Simulation summary

Calculations on a (11-20) film of LaY4Al2 (about 8 Å thick (on the ordered crystal's own axes)) with mBEEF yield a work function φ of 3.4 eV.

Calculations on the (001) surface of Mg3Zn9Al2 (Immm) (11.7 Å film) with r²SCAN yield an avg. NN distance rNN of 2.586 Å, a film thickness measured between the outermost atomic centers of 10.65 Å and a shortest interatomic distance of 2.391 Å.

Calculations on the (110) surface of CaLa4Ag5 (P4/mmm) (10.5 Å film) with BLYP yield a work function φ of 1.8 eV.

With r2SCAN+rVV10, we obtain for Ni₂Sc₂Si (Immm) a calculated E_gap of 0.0 eV.